Calculated properties

r2SCAN run on orthorhombic Y3Fe2Ge3 in Cmcm finished: volume per atom = 19.8 A^3/atom
r2SCAN run on tetragonal La5MgGa4 in P4/mmm finished: volume per atom = 27.8 A^3/atom
r²SCAN+rVV10 run on monoclinic TlNdBr4 in C2/c finished: volume per atom = 38.7 A^3/atom
r2SCAN run on tetragonal Hf2TiAuN in P4/mmm finished: volume per atom = 15.9 A^3/atom
r²SCAN+rVV10 run on C10H10O12Zn2 in P21/c finished: volume per atom = 9.9 A^3/atom
r2SCAN run on LaAsO3 in R3m finished: volume per atom = 20.2 A^3/atom
r2SCAN run on tetragonal Y4HfAs5 in I4/m finished: volume per atom = 23.4 A^3/atom
r2SCAN run on orthorhombic CaGa2Al4 in Cmmm finished: volume per atom = 18.8 A^3/atom